{"compound": "OH-terminated amorphous SiO₂ (4.1 OH nm⁻²)", "system": "reaction O-H* + Cu(hfac)2 → O-Cu(hfac)* + Hhfac (Cu(hfac)2 = bis(hexafluoroacetylacetonato)copper), 2.90 nm² slab cell, gas phase at 10 Pa", "method": "transition-state theory on r²SCAN+rVV10", "remark": "not checked against measurements; one patch of a glass that a learned potential made; the slab has a lower form", "Arrhenius activation energy of desorption of the gaseous product (250 °C) [eV]": 0.59, "log10 of the prefactor of desorption of the gaseous product in s⁻¹ (250 °C)": 18.4, "log10 of the rate constant of desorption of the gaseous product in s⁻¹ (250 °C)": 12.6}
{"compound": "bare Cu(111)", "system": "reaction [C2H2N3]* + Ru(tmm)(CO)3 → [C2H2N3]Ru(tmm)(CO)2* + CO (Ru(tmm)(CO)3 = tricarbonyl(trimethylenemethane)ruthenium) at a full inhibitor layer of 1,2,4-triazole (bound by triazole → C2H2N3* + ½ H2; 5.4 per nm²), less one molecule per cell,, 1.48 nm² cell, gas at 10 Pa", "method": "transition-state theory on optB88-vdW//r²SCAN+rVV10", "remark": "not checked against measurements; with estimated vibrations", "Arrhenius activation energy of desorption of the gaseous product (250 °C) [eV]": 0.32, "log10 of the rate constant of desorption of the gaseous product in s⁻¹ (250 °C)": 11.4}
{"compound": "a-Si₃N₄ with 4.3 NH₂/nm² and 4.3 NH/nm²", "system": "reaction NH2* + HexSH → C6H13S* + NH3 (HexSH = hexanethiol), 1.16 nm² slab cell, gas phase at 10 Pa", "method": "transition-state theory on rev-vdW-DF2//r²SCAN+rVV10", "remark": "not checked against measurements; its edge-sharing tetrahedra may be unusually reactive; one patch of a glass that a learned potential made; the slab has a lower form", "Arrhenius activation energy of desorption of the gaseous product (250 °C) [eV]": 0.41, "log10 of the rate constant of desorption of the gaseous product in s⁻¹ (250 °C)": 11.0}
{"compound": "amorphous Ta2O5 with 4.7 OH per nm², carrying the product of O-H* + Ru(dmpd)2 → O-Ru(dmpd)* + Hdmpd", "system": "reaction Ru(dmpd)* + H2 → RuH* + Hdmpd, 1.27 nm² cell, gas at 10 Pa", "method": "transition-state theory on HSE06-D3(BJ)//r²SCAN+rVV10", "remark": "not checked against measurements; one patch of a glass that a learned potential made; the precursor's own reaction is doubtful; the reference surface relaxed to a lower form; the slab has a lower form", "Arrhenius activation energy of desorption of the gaseous product (250 °C) [eV]": 3.17, "log10 of the rate constant of desorption of the gaseous product in s⁻¹ (250 °C)": -10.3}
{"compound": "OH-terminated amorphous HfO₂ (6.7 OH nm⁻²)", "system": "reaction [C4H9S]* + Y(MeCp)3 → MeCp* + [C4H9S]Y(MeCp)2 (Y(MeCp)3 = tris(methylcyclopentadienyl)yttrium) at a full inhibitor layer of butanethiol (bound by BuSH + OH* → C4H9S* + H2O; 3.3 per nm²), 1.19 nm² slab cell, gas phase at 10 Pa", "method": "transition-state theory on optB88-vdW//r²SCAN+rVV10", "remark": "not checked against measurements; in the adsorbed product the ligand only bridges to the surface; one patch of a glass that a learned potential made; with estimated vibrations", "Arrhenius activation energy of desorption of the gaseous product (250 °C) [eV]": 1.69, "log10 of the rate constant of desorption of the gaseous product in s⁻¹ (250 °C)": 5.0}
{"compound": "hydroxylated m-ZrO₂(1̄11) surface (4.5 bridging OH/nm²)", "system": "reaction O-H* + MoO2(acac)2 → O-MoO2(acac)* + Hacac (MoO2(acac)2 = bis(acetylacetonato)dioxomolybdenum), 1.33 nm² slab cell, gas phase at 10 Pa", "method": "transition-state theory on optB88-vdW//r²SCAN+rVV10", "remark": "not checked against measurements; with estimated vibrations", "Arrhenius activation energy of desorption of the gaseous product (250 °C) [eV]": 0.92, "log10 of the rate constant of desorption of the gaseous product in s⁻¹ (250 °C)": 8.2}
{"compound": "silicon (100)-(2×1) surface in which every dimer carries one OH group and one hydrogen atom (OH always on the same side of the row)", "system": "reaction O-H* + MoCl5 → O-MoCl4* + HCl at a full inhibitor layer of (dimethylamino)trimethylsilane (bound by SiMe3(NMe2) + H* → SiC3H9* + C2H7N; 3.4 per nm²), less one molecule per cell,, 1.18 nm² slab cell, gas phase at 10 Pa", "method": "transition-state theory on optB88-vdW//r²SCAN+rVV10", "remark": "not checked against measurements; with estimated vibrations", "Arrhenius activation energy of desorption of the gaseous product (400 °C) [eV]": 0.22, "log10 of the rate constant of desorption of the gaseous product in s⁻¹ (400 °C)": 12.8}
{"compound": "clean Mo(110)", "system": "reaction [C4H9S]* + Si(NCO)4 → NCO* + [C4H9S]Si(NCO)3 at a full inhibitor layer of butanethiol (bound by BuSH → C4H9S* + ½ H2; 5.9 per nm²), 1.54 nm² slab cell, gas phase at 10 Pa", "method": "transition-state theory on optB88-vdW//r²SCAN+rVV10", "remark": "not checked against measurements; with estimated vibrations", "Arrhenius activation energy of desorption of the gaseous product (250 °C) [eV]": 1.25, "log10 of the rate constant of desorption of the gaseous product in s⁻¹ (250 °C)": 12.7}
{"compound": "amorphous MoO3 with 4.1 OH per nm² (a model of molybdenum's native oxide), carrying the product of O-H* + Ru(acac)2(CO)2 → O-Ru(acac)(CO)2* + Hacac", "system": "reaction Ru(acac)(CO)2* + H2 → RuH(CO)2* + Hacac, 1.46 nm² slab cell, gas phase at 10 Pa", "method": "transition-state theory on r²SCAN+rVV10", "remark": "not checked against measurements; one patch of a glass that a learned potential made; the precursor's own reaction is doubtful", "Arrhenius activation energy of desorption of the gaseous product (250 °C) [eV]": 1.12, "log10 of the prefactor of desorption of the gaseous product in s⁻¹ (250 °C)": 18.0, "log10 of the rate constant of desorption of the gaseous product in s⁻¹ (250 °C)": 7.2}
{"compound": "TiN(111) + 1 ML O (next-layer N sites) + 1/3 ML H (on O)", "system": "reaction Mo(C6H6)2 → Mo(C6H6)* + C6H6, 0.93 nm² slab cell, gas phase at 10 Pa", "method": "transition-state theory on optB88-vdW//r²SCAN+rVV10", "remark": "not checked against measurements; a structure isn't fully relaxed", "Arrhenius activation energy of desorption of the gaseous product (250 °C) [eV]": 0.45, "log10 of the rate constant of desorption of the gaseous product in s⁻¹ (250 °C)": 11.5}
{"compound": "clean W(110)", "system": "reaction C8H20NSi* + H2 → SiMe2(nBu)(NMe2) + H* at a full inhibitor layer of butyl(dimethylamino)dimethylsilane (bound by SiMe2(nBu)(NMe2) → SiC8H20N* + ½ H2; 2.0 per nm²), 1.48 nm² slab cell, gas phase at 10 Pa", "method": "transition-state theory on r²SCAN+rVV10", "remark": "this method missed its lab check on layers' densities and losses", "Arrhenius activation energy of desorption of the gaseous product (250 °C) [eV]": 0.79, "log10 of the prefactor of desorption of the gaseous product in s⁻¹ (250 °C)": 19.8, "log10 of the rate constant of desorption of the gaseous product in s⁻¹ (250 °C)": 12.3}
{"compound": "amorphous Al₂O₃ bearing 7.2 fluorine atoms per square nanometer", "system": "reaction [C6H6N]H* + Hf(NMe2)4 → [C6H6N]Hf(NMe2)3* + HNMe2 (Hf(NMe2)4 = tetrakis(dimethylamido)hafnium) at a full inhibitor layer of aniline (bound by aniline → aniline*; 0.9 per nm²), 1.11 nm² slab cell, gas phase at 10 Pa", "method": "transition-state theory on r²SCAN+rVV10", "remark": "not checked against measurements; one patch of a glass that a learned potential made; the slab has a lower form; with estimated vibrations", "Arrhenius activation energy of desorption of the gaseous product (250 °C) [eV]": 0.92, "log10 of the prefactor of desorption of the gaseous product in s⁻¹ (250 °C)": 16.3, "log10 of the rate constant of desorption of the gaseous product in s⁻¹ (250 °C)": 7.4}